Within r2SCAN, indium titanate in Pnma (remark: without LO-TO splitting) is found to have a highest-frequency Γ mode without LO–TO splitting of 812 cm-1.

Na₂WS₄ in I-42m was studied in r2SCAN, where its static dielectric constant ε0 equals 8.3.

CsCl-type CaPd in Pm-3m (wavelength: 250, thickness: 10) was studied in PBE, where its CIELAB chroma C*ab equals 13, its α_sol (flat surface) equals 33 %, its luminous transmittance T_lum at a film thickness of 10 nm equals 51 % and its hyperbolic bandwidth equals 0.00 eV.

CaTi2N3 in Pmmn was studied in r2SCAN, where its density equals 4.20 g/cm^3, its signed distance to the hull of all other phases (positive above) equals 118 meV atom⁻¹, its cohesive energy equals 5.92 eV per atom and its N(EF) equals 0.32 per eV per atom.